DFT results

We ran HSE06 on r2SCAN geometries on an O atom (neighbours In at 2.10 Å (which has 6 O), In at 2.10 Å (6 O), Zn at 2.14 Å (5 O), In at 2.18 Å (4 O); 2.84 Å from the defect) at an O vacancy holding one H (charge 0; as H on metal; the missing O was bonded to 2 In and 1 Zn; nearest metals In at 2.0 Å, In at 2.0 Å, Zn at 3.0 Å, Zn at 3.3 Å and In at 3.7 Å) in amorphous In-Zn-O with In:Zn = 2:1 (remark: a learned potential made the glass; it may ionize in a larger cell; this form is never the stable one in HSE06) and found that its local s spin magnetization inside the PAW sphere is 0.009 electrons and its atomic p spin population (PAW sphere) is 0.066 electrons.
We ran r2SCAN meta-GGA on an O atom (neighbours Zn at 1.96 Å (which has 4 O), In at 2.06 Å (5 O), In at 2.20 Å (6 O), In at 2.23 Å (4 O); 2.74 Å from the defect) at an O vacancy (charge +1; the missing O was bonded to 2 In and 2 Zn; nearest metals Zn at 2.0 Å, In at 2.0 Å, In at 2.4 Å, Zn at 2.8 Å and In at 3.4 Å) in amorphous 2:1:3 indium-gallium-zinc oxide (remark: a learned potential made the glass; it may ionize in a larger cell; this form is never the stable one in HSE06) and found that its local s spin magnetization inside the PAW sphere is 0.006 electrons and its atomic p spin population (PAW sphere) is 0.049 electrons.
We ran HSE06 on r2SCAN geometries on an H atom (neighbours Zn at 1.76 Å (which has 4 O); nearest O at 2.49 and 2.56 Å) with the most spin in its sphere at interstitial H (charge 0; as H on metal; nearest metals Zn at 1.8 Å, In at 2.7 Å, In at 3.0 Å, Zn at 3.4 Å and Zn at 3.5 Å) in low-density amorphous InGaZnO4 (5.24 g/cm³) (remark: a learned potential made the glass; this form is never the stable one in HSE06) and found that its local s spin magnetization inside the PAW sphere is 0.305 electrons.
We ran LAK on r2SCAN geometries on an In atom (neighbours O at 2.06, 2.15, 2.18, 2.23 and 2.26 Å; nearest metal Zn at 3.03 Å; 2.23 Å from the defect) at an O vacancy (charge +1; the missing O was bonded to 2 In and 1 Zn; nearest metals In at 2.0 Å, Zn at 2.1 Å, In at 2.2 Å, In at 3.1 Å and In at 3.3 Å) in amorphous In-Zn-O with In:Zn = 1:1 (remark: a learned potential made the glass; it may ionize in a larger cell; this form is never the stable one in HSE06) and found that its local s spin magnetization inside the PAW sphere is 0.005 electrons, its atomic p spin population (PAW sphere) is 0.004 electrons and its nd↑ − nd↓ in the atom's PAW sphere is 0.005 electrons.
We ran LAK on r2SCAN geometries on a Ga atom (neighbours O at 1.78, 1.80 and 1.83 Å; nearest metal Ga at 2.77 Å; 1.9 Å from the defect) with the most spin in its sphere at an O vacancy (charge +1; the missing O was bonded to 2 Ga and 1 Zn; nearest metals Ga at 1.9 Å, Ga at 1.9 Å, Zn at 2.6 Å, Ga at 3.1 Å and Ga at 3.3 Å) in amorphous Ga-Zn-O with Ga:Zn = 5:1 (remark: a learned potential made the glass; this form is never the stable one in HSE06) and found that its local s spin magnetization inside the PAW sphere is 0.037 electrons, its atomic p spin population (PAW sphere) is 0.083 electrons and its nd↑ − nd↓ in the atom's PAW sphere is 0.018 electrons.
When an In atom (neighbours O at 2.09, 2.13, 2.14, 2.15 and 2.24 Å; nearest metal Ga at 2.98 Å; 2.21 Å from the defect) at an O vacancy (charge +1; the missing O was bonded to 1 In and 2 Ga; nearest metals Ga at 1.7 Å, Ga at 2.2 Å, In at 2.2 Å, In at 3.2 Å and Ga at 3.2 Å) in amorphous In-Ga-O with In:Ga = 3:1 is calculated with r2SCAN meta-GGA (remark: a learned potential made the glass; this form is never the stable one in HSE06), the local s spin magnetization inside the PAW sphere is 0.010 electrons, the atomic p spin population (PAW sphere) is 0.020 electrons and the nd↑ − nd↓ in the atom's PAW sphere is 0.016 electrons.
We ran LAK on r2SCAN geometries on an O atom (neighbours Ga at 1.84 Å (which has 4 O), Ga at 2.05 Å (6 O), In at 2.16 Å (5 O); 3.23 Å from the defect) at an O vacancy (charge +1; the missing O was bonded to 1 In and 2 Zn; nearest metals In at 2.0 Å, Zn at 2.0 Å, Zn at 2.5 Å, In at 3.4 Å and In at 3.4 Å) in amorphous In-Ga-Zn oxide (In:Ga:Zn = 1:3:2) (remark: a learned potential made the glass; this form is never the stable one in HSE06) and found that its local s spin magnetization inside the PAW sphere is 0.004 electrons and its atomic p spin population (PAW sphere) is 0.047 electrons.
We ran HSE06 on r2SCAN geometries on a Ga atom (neighbours O at 1.87, 1.87, 1.89 and 2.02 Å; nearest metal Ga at 2.77 Å; 1.95 Å from the defect) at an O vacancy holding one H (charge 0; as H on metal; the missing O was bonded to 4 Ga; nearest metals Ga at 1.6 Å, Ga at 2.0 Å, Ga at 2.2 Å, Ga at 2.2 Å and Ga at 3.3 Å) in Ga2O3 in the amorphous phase (remark: a learned potential made the glass; it may ionize in a larger cell; this form is never the stable one in HSE06) and found that its local s spin magnetization inside the PAW sphere is 0.047 electrons, its atomic p spin population (PAW sphere) is 0.047 electrons and its nd↑ − nd↓ in the atom's PAW sphere is 0.016 electrons.
When an In atom (neighbours O at 2.10, 2.10, 2.11, 2.16 and 2.28 Å; nearest metal Zn at 2.91 Å; 2.39 Å from the defect) at an O vacancy (charge +1; the missing O was bonded to 1 In, 2 Ga and 1 Zn; nearest metals Ga at 1.8 Å, In at 2.4 Å, Ga at 2.4 Å, Zn at 2.4 Å and Ga at 3.5 Å) in amorphous 1:2:1 indium-gallium-zinc oxide is calculated with LAK on r2SCAN geometries (remark: a learned potential made the glass; this form is never the stable one in HSE06), the local s spin magnetization inside the PAW sphere is 0.002 electrons, the atomic p spin population (PAW sphere) is 0.002 electrons and the nd↑ − nd↓ in the atom's PAW sphere is 0.004 electrons.
When an O atom (neighbours Zn at 1.88 Å (which has 4 O), Zn at 2.04 Å (4 O), In at 2.24 Å (6 O), In at 2.25 Å (5 O); 2.37 Å from the defect) at interstitial H (charge 0; as H on metal; nearest metals Zn at 1.8 Å, Zn at 2.0 Å, In at 2.3 Å, In at 3.0 Å and Zn at 3.1 Å) in amorphous In-Zn-O with In:Zn = 1:3 is calculated with HSE06 on r2SCAN geometries (remark: a learned potential made the glass; the structure isn't a minimum in HSE06; this form is never the stable one in HSE06), the local s spin magnetization inside the PAW sphere is 0.004 electrons and the atomic p spin population (PAW sphere) is 0.068 electrons.
We ran r2SCAN meta-GGA on a Zn atom (neighbours O at 1.98, 2.03, 2.05, 2.12 and 2.27 Å; H at 1.72 Å; nearest metal Zn at 2.73 Å; 1.72 Å from the defect) at interstitial H (charge 0; as H on metal; nearest metals Zn at 1.7 Å, Ga at 1.9 Å, Ga at 2.7 Å, Zn at 2.9 Å and Ga at 2.9 Å) in amorphous Ga-Zn-O with Ga:Zn = 1:2 (remark: a learned potential made the glass; the structure isn't a minimum in HSE06; this form is never the stable one in HSE06) and found that its local s spin magnetization inside the PAW sphere is -0.008 electrons, its atomic p spin population (PAW sphere) is -0.001 electrons and its nd↑ − nd↓ in the atom's PAW sphere is 0.071 electrons.
When an O atom (neighbours Ga at 1.88 Å (which has 4 O), Ga at 1.98 Å (5 O), Ga at 2.10 Å (5 O), Ga at 2.23 Å (6 O); H at 2.25 Å; 2.25 Å from the defect) at interstitial H (charge 0; as H on metal; nearest metals Ga at 2.1 Å, Ga at 2.2 Å, Ga at 2.9 Å, Ga at 2.9 Å and In at 3.1 Å) in amorphous In-Ga-O with In:Ga = 1:5 is calculated with HSE06 on r2SCAN geometries (remark: a learned potential made the glass; the structure isn't a minimum in HSE06; this form is never the stable one in HSE06), the local s spin magnetization inside the PAW sphere is 0.004 electrons and the atomic p spin population (PAW sphere) is 0.067 electrons.
We ran HSE06 on r2SCAN geometries on a Zn atom (neighbours O at 1.91, 1.94, 1.96 and 2.04 Å; nearest metal Zn at 3.13 Å; 2.82 Å from the defect) at an O vacancy holding two H (charge +1; as two H on metals; the missing O was bonded to 2 Ga and 1 Zn; nearest metals Ga at 1.7 Å, Zn at 1.8 Å, Ga at 2.9 Å, Zn at 3.5 Å and Zn at 3.5 Å) in amorphous Ga-Zn-O with Ga:Zn = 1:5 (remark: a learned potential made the glass; this form is never the stable one in HSE06) and found that its local s spin magnetization inside the PAW sphere is -0.001 electrons, its atomic p spin population (PAW sphere) is -0.001 electrons and its nd↑ − nd↓ in the atom's PAW sphere is 0.000 electrons.
We ran LAK on r2SCAN geometries on an In atom (neighbours O at 2.09, 2.09, 2.13, 2.23 and 2.40 Å; nearest metal Zn at 3.02 Å; 5.68 Å from the defect) at an O vacancy (charge +1; the missing O was bonded to 1 Ga and 2 Zn; nearest metals Zn at 1.8 Å, Ga at 1.8 Å, Ga at 2.8 Å, Zn at 2.9 Å and Zn at 3.4 Å) in amorphous 1:3:6 indium-gallium-zinc oxide (remark: a learned potential made the glass; it may ionize in a larger cell; this form is never the stable one in HSE06) and found that its local s spin magnetization inside the PAW sphere is 0.002 electrons, its atomic p spin population (PAW sphere) is 0.000 electrons and its nd↑ − nd↓ in the atom's PAW sphere is 0.000 electrons.
We ran HSE06 on r2SCAN geometries on an O atom (neighbours Zn at 1.95 Å (which has 4 O), In at 2.14 Å (5 O), In at 2.14 Å (4 O); 2.79 Å from the defect) at an O vacancy holding one H (charge 0; as H on metal; the missing O was bonded to 3 In and 1 Zn; nearest metals Zn at 1.9 Å, In at 2.5 Å, Zn at 2.6 Å, In at 2.6 Å and In at 2.8 Å) in amorphous 5:1:6 indium-gallium-zinc oxide (remark: a learned potential made the glass; the structure isn't a minimum in HSE06; it may ionize in a larger cell; this form is never the stable one in HSE06) and found that its local s spin magnetization inside the PAW sphere is 0.007 electrons and its atomic p spin population (PAW sphere) is 0.073 electrons.
When an O atom (neighbours Ga at 1.81 Å (which has 4 O), Ga at 1.85 Å (3 O), Ga at 1.92 Å (5 O); 3.21 Å from the defect) at an O vacancy (charge +1; the missing O was bonded to 2 Ga and 2 Zn; nearest metals Ga at 1.7 Å, Zn at 2.0 Å, Ga at 2.5 Å, Zn at 2.7 Å and Zn at 2.9 Å) in amorphous Ga-Zn-O with Ga:Zn = 1:1 is calculated with LAK on r2SCAN geometries (remark: a learned potential made the glass; this form is never the stable one in HSE06), the local s spin magnetization inside the PAW sphere is 0.003 electrons and the atomic p spin population (PAW sphere) is 0.045 electrons.
We ran LAK on r2SCAN geometries on an O atom (neighbours Ga at 1.83 Å (which has 4 O), Zn at 1.95 Å (4 O), Zn at 2.11 Å (5 O); 2.41 Å from the defect) with the most spin in its sphere at interstitial H (charge 0; as H on metal; nearest metals Zn at 1.7 Å, Zn at 1.8 Å, Ga at 3.1 Å, Ga at 3.2 Å and Zn at 3.7 Å) in amorphous 1:1:4 indium-gallium-zinc oxide (remark: a learned potential made the glass; the structure isn't a minimum in HSE06; this form is never the stable one in HSE06) and found that its local s spin magnetization inside the PAW sphere is 0.005 electrons and its atomic p spin population (PAW sphere) is 0.184 electrons.